Al in Fm-3m, Mg-O pair (Mg on Al's site and interstitial O), 108-site supercell; DFT (r2SCAN); Mg–O separation in the most stable configuration found: 1.96 Å
gaseous Mg(OH)(OtBu)⁻, doublet, anion of: (tert-butoxo)(hydroxo)magnesium; ωB97X-D3(BJ); magnesium–oxygen distance (centre to ligand): 1.885 Å; O–Mg–O angle: 119 °
gaseous Mg(dmae)2, dmae: 2-dimethylaminoethoxo; PBE0-D3(BJ); Mg-L bond length (L bound through O): 1.881 Å; Mg-L bond length (L bound through N): 2.178 Å; q(Mg) of the central atom, IAO: 1.64 e; net Bader charge on the Mg center: 1.73 e
gaseous Mg(OMe)⁺, singlet, cation of: methoxomagnesium; ωB97X-D3(BJ); interatomic distance d(Mg-O): 1.698 Å
gaseous Mg(thd)⁻, singlet, anion of: (2,2,6,6-tetramethyl-3,5-heptanedionato)magnesium; ωB97X-D3(BJ); magnesium–oxygen distance (centre to ligand): 2.104 Å; O–Mg–O angle: 81 °